First-principles data

## Mn₂Ba₂O₅ (C2)
r2SCAN results
shear modulus of elasticity: 64 GPa
E-modulus: 160 GPa

## CrPt5Ge6 (P21/m)
r2SCAN results
shear modulus of elasticity: 61 GPa
E-modulus: 159 GPa